Calculated properties

ScSb3Se4Te2 (space group Cm), -3% uniaxial strain along [010], other dimensions held by rev-vdW-DF2 (remark: doubtful: the gap is so narrow that the bands may be inverted) → reciprocal of the direction-averaged inverse hole effective mass 0.291 m_0